{"compound": "SiI3OCH(CH2N(CH3)2)(CH3) adsorbate on the Ni/Si-terminated NiSi (010) facet (Miller indices for b < a < c)", "method": "rev-vdW-DF2", "remark": "the surface itself rearranges", "longest intra-adsorbate Si-I bond length [Å]": 2.54}
{"compound": "the gas-phase ligand exchange GeH4 + Al(N(CH3)2)3 → GeH3N(CH3)2 + AlH(N(CH3)2)2", "method": "transition-state theory with Eckart tunneling on ωB97M-V//ωB97X-D3(BJ)", "remark": "not checked against measurements", "log10(k∞/k_coll) at 100 °C": -12.2, "log10(k∞/k_coll) at 200 °C": -10.5, "log10(k∞/k_coll) at 300 °C": -9.4, "log10(k∞/k_coll) at 400 °C": -8.7}
{"compound": "the gas-phase protolysis SiHF2N(CH3)2 + HF → SiF3N(CH3)2 + H2", "method": "r²SCAN-D4//ωB97X-D3(BJ)", "remark": "the same calculation in ωB97M-V missed its lab check on activation energies", "activation enthalpy at 298 K relative to the separated reactants on the singlet surface [kJ mol⁻¹]": 81.7}
{"compound": "monoclinic ZrO2", "space_group": "P21/c", "system": "P on O's site, on the 4e site with 3 Zr + 1 O neighbours at a mean 2.21 Å", "method": "r²SCAN with HSE06 band edges", "remark": "this method missed its lab check", "maximum stable charge state, q_max [e]": 7}